Calculated properties

Crystal  Space group  System  Theory  Result
Hf2Ti4C3N3  C2, No. 5  S_N (site 2 of 3), 1/9 substitution  r2SCAN meta-GGA  a-axis length 5.438 angstrom; b 9.390 angstrom; cell length c 5.444 angstrom; ⟨d⟩ from the doped site to its 6 NNs 2.393 angstrom; volume change per atom 2.958 %
TiTaC2  R-3m  -  DFT (PBE)  a-axis length 3.122 angstrom; cell length c 15.24 angstrom; crystallographic density Dx 9.795 g/cm3; mean NN distance 2.199 angstrom; shortest interatomic distance 2.194 angstrom